{"formula": "CsLiHgSe2", "sg": "C2/m, #12", "case": "neutral vacancy on the Se sublattice (V_{Se}), supercell of 30 atoms", "xc": "DD-PBE0", "calculated maximum gap around the Fermi energy [eV]": 3.050, "calculated electronic gap between occupied and empty levels [eV]": 3.050}
{"formula": "CuGaAl", "sg": "P4/nmm", "case": "(100) surface, 22.4 Å film", "xc": "BEEF-vdW", "calculated band gap [eV]": 0.00}
{"formula": "LaPd8In2", "sg": "P-1, #2", "case": "(010) face, slab thickness = 6.2 Å", "xc": "r2SCAN+SOC", "remark": "doubtful: it includes the strain energy of another functional's geometry", "γ_surf [J/m²]": 1.34}
{"formula": "Ir3Pt", "sg": "R-3m", "case": "(11-20) surface, 8.2 Å film", "xc": "HSE06", "work function φ [eV]": 5.02}
{"formula": "Zr3Ge2", "sg": "P4/mbm, #127", "case": "Nb atom occupying a Zr lattice site (Nb_{Zr}) (4-fold site), site fraction 1/18", "xc": "r²SCAN", "lattice parameter a [Å]": 7.175, "unit cell dimension c [Å]": 3.755, "doped-site bond distance d_avg, averaged over the 4 nearest neighbours [Å]": 2.803, "relative change in volume per atom [%]": -0.855}
{"formula": "MnPd8", "sg": "I4/mmm", "case": "(100) surface, 8.2 Å film", "xc": "PBEsol", "calculated band gap [eV]": 0.00}
{"formula": "WMoC", "sg": "Pca21, #29", "case": "(100) face, slab thickness = 6.0 Å", "xc": "PBEsol", "γ_surf [J/m²]": 3.48}
{"formula": "V7Ge", "sg": "I4/mmm, #139", "case": "(100) face, slab thickness = 6.3 Å", "xc": "PBEsol", "electronic density of states near the Fermi level (within about 0.2 eV) [states/eV per atom]": 1.581}
{"formula": "perovskite YGaO3", "case": "Hf atom occupying an Y lattice site (Hf_{Y}), Hf doping level: 25%", "xc": "vdW-DF3-opt1", "calculated maximum gap around the Fermi energy [eV]": 3.398, "calculated electronic gap between occupied and empty levels [eV]": 0.000}
{"formula": "Cu5Ge", "sg": "C2/m, #12", "xc": "r2SCAN+SOC", "electronic density of states near the Fermi level (within about 0.2 eV) [states/eV per atom]": 0.284}
{"formula": "ScTaRuFe", "sg": "F-43m, #216", "case": "(110) face, slab thickness = 8.7 Å", "xc": "LDA", "calculated band gap [eV]": 0.00}
{"formula": "VW2Ge3Si3", "sg": "I4mm", "case": "In substituting for Ge (next to 1 Ge, 4 Si, 1 V and 4 W), 1 in 12", "xc": "r²SCAN", "lattice parameter a [Å]": 3.252, "unit cell dimension c [Å]": 24.15, "doped-site bond distance d_avg, averaged over the 10 nearest neighbours [Å]": 2.747, "relative change in volume per atom [%]": 1.442}
{"formula": "Cs2Ti2TeSe3", "sg": "P1, #1", "xc": "HSE06", "calculated band gap [eV]": 1.87}
{"formula": "tetragonal Heusler Rh2CoSb", "case": "(100) face, slab thickness = 5.9 Å", "xc": "HSE06", "work function φ [eV]": 4.46}
{"formula": "CsMg2Zn2As3", "sg": "P-4m2, #115", "case": "neutral vacancy on the As sublattice (V_{As}) (4-fold site), supercell of 32 atoms", "xc": "PBEsol", "remark": "doubtful", "total spin moment m_s of the cell [μB]": 0.333, "maximum atom-resolved spin moment [μB]": 0.035}
{"formula": "Sr2MgPoO6", "sg": "C2/m, #12", "xc": "r²SCAN", "lattice parameter a [Å]": 9.916, "unit cell dimension b [Å]": 5.716, "unit cell dimension c [Å]": 5.775}
{"formula": "In3NAsSb", "sg": "Cm, #8", "case": "neutral vacancy on the In sublattice (V_{In}) (site 2 of 3), supercell of 36 atoms", "xc": "r2SCAN+D3(BJ)", "electronic density of states near the Fermi level (within about 0.4 eV) [states/eV per atom]": 0.149}
{"formula": "TaFeRhZn", "sg": "F-43m, #216", "case": "(110) face, slab thickness = 6.4 Å", "xc": "r²SCAN", "mean nearest-neighbour distance [Å]": 2.547, "film thickness measured between the outermost atomic centers [Å]": 4.664, "minimum interatomic distance [Å]": 2.514}
{"formula": "hcp Co", "case": "substitutional Ga atom (Ga_{Co}), site fraction 1/36", "xc": "r2SCAN+rVV10", "ΔE_sub [eV]": -0.16}
{"formula": "Sc5Pt4Sn", "sg": "P4/mmm, #123", "case": "(110) face, slab thickness = 9.2 Å", "xc": "LDA", "work function φ [eV]": 3.42}
{"formula": "Ru3Pt2Ag", "sg": "Cm, #8", "xc": "PBEsol", "Debye temperature (elastic) [K]": 387.6}
{"formula": "romarchite (SnO)", "case": "P atom occupying a Sn lattice site (P_{Sn}), site fraction 1/16", "xc": "rev-vdW-DF2", "ΔE_sub [eV]": 1.14}
{"formula": "scheelite-type LuVO4", "sg": "I41/a", "case": "Sr substituting for Lu, 1 in 4", "xc": "TASK", "total spin moment m_s of the cell [μB]": 1, "maximum atom-resolved spin moment [μB]": 0.161}
{"formula": "HfFePtAl", "sg": "F-43m, #216", "case": "(110) face, slab thickness = 8.7 Å", "xc": "r²SCAN", "electronic density of states near the Fermi level (within about 0.2 eV) [states/eV per atom]": 0.599, "degree of spin polarisation around E_F [%]": -31.60, "maximum atom-resolved spin moment [μB]": 2.653}
{"formula": "Pt5Al", "sg": "Cmmm", "case": "(010) surface, 11.7 Å film", "xc": "LDA", "work function φ [eV]": 5.80}
{"formula": "Sr3Sn2O7", "sg": "Cmcm, #63", "xc": "HISS", "calculated maximum gap around the Fermi energy [eV]": 5.098, "calculated electronic gap between occupied and empty levels [eV]": 5.098}
{"formula": "InGa5PAs5", "sg": "P2, #3", "case": "Be atom occupying a Ga lattice site (Be_{Ga}) (site 2 of 3), site fraction 1/10", "xc": "r²SCAN", "ΔE_sub [eV]": 0.81}
{"formula": "KAsF6", "sg": "C2/m, #12", "case": "(010) face, slab thickness = 15.4 Å", "xc": "HISS", "calculated lowest direct bandgap [eV]": 9.568}
{"formula": "Mn2CoAl", "sg": "F-43m", "xc": "SCAN", "formation enthalpy [eV atom⁻¹]": -0.20}
{"formula": "FePd2Cu", "sg": "P4/mmm", "case": "(110) surface, 3.8 Å film", "xc": "PBEsol", "work function φ [eV]": 4.92}
{"formula": "InAl4PSb4", "sg": "I-4", "case": "(100) surface, 19.2 Å film", "xc": "MGGAC", "E_vac − E_CBM [eV]": 4.48}
{"formula": "Ba2Cu2O3", "sg": "C2/m, #12", "xc": "SG4", "electron effective mass m* [m0]": 0.85}